Simulation summary

h-boron nitride [P6₃/mmc], Be on the B site adjacent to H at an interstitial site, at the measured lattice, charge 0, atom: Be with 3 N at 1.53 to 1.65 Å, part of the defect | r2SCAN | Bader charge of Be (ground state) 1.66 e
Ta (elemental tantalum) [P4₂/mnm], Be at an interstitial site | r2SCAN | Bader charge of Be 0.41 e | magnetic moment of Be 0 μB | relaxation volume 9.9 Å³ | shortest Be-Ta distance 2.17 Å
TiSi₂ (titanium disilicide) [Fddd], Be on the Ti site | r2SCAN | Bader charge of Be 1.40 e | magnetic moment of Be 0 μB | shortest Be-Si distance 2.44 Å | shortest Be-Ti distance 2.94 Å
NiSi (nickel monosilicide) [Pnma], Beᵢ diffusion, short axis b, intermediate axis a, long axis c | r2SCAN | Bader charge of Be (in the lowest state) 1.57 e | magnetic moment of Be (in the lowest state) 0 μB | relaxation volume (in the lowest state) 8.2 Å³ | shortest Be-Si distance (in the lowest state) 2.13 Å | shortest Be-Ni distance (in the lowest state) 2.15 Å